Crystal, System, Method, Remark, Average electron effective mass [m₀]
S4 Sb1 Sn1 Y1, "ultrathin sheet, in the unit cell of ScSnSbS4", GLLB-SC, doubtful, 0.99